Formula & Symmetry & Method & Result \\
\hline
BaIn2Se2S2 & Cccm, no. 66 & HSE06 hybrid DFT & ion-clamped dielectric constant 5.17; optical refractive index 2.27; birefringence δ 0.314; sub-gap reflectivity R 0.151; optical polarizability 28.7 Å³ per formula unit \\
Ba3Sb2S7 & C2/c, no. 15 & r2SCAN and r2SCAN+rVV10 & ion-clamped dielectric constant 5.37; ε_ion 5.86; optical refractive index 2.32; birefringence δ 0.033; sub-gap reflectivity R 0.158; optical polarizability 49.1 Å³ per formula unit \\
Cr5O12 & Pbcn, no. 60 & HSE06 hybrid DFT & ion-clamped dielectric constant 4.71; optical refractive index 2.17; birefringence δ 0.027; sub-gap reflectivity R 0.136; optical polarizability 26.7 Å³ per formula unit \\
ZnFeP2O7 & P-1, no. 2 & HSE06 hybrid DFT & ion-clamped dielectric constant 2.94; optical refractive index 1.71; birefringence δ 0.033; sub-gap reflectivity R 0.069; optical polarizability 11.4 Å³ per formula unit \\